Simulation summary

Ni5InAl4 in P4/mmm, (110) surface, no spin | r²SCAN | surface energy: 1.6 J m⁻²